Computed values

Al2 La3 N3 (I4/mmm, no. 139) | r²SCAN | density 5.82 g/cc | ΔE vs. competing phases 108 meV atom⁻¹ | cohesive energy per atom 5.37 eV atom⁻¹ | Fermi-level density of states 0.29 per eV per atom
Pb1 Ti1 W1 (P4/nmm, no. 129) | r²SCAN | density 11.64 g/cc | cohesive energy per atom 5.11 eV atom⁻¹ | Fermi-level density of states 0.561 per eV per atom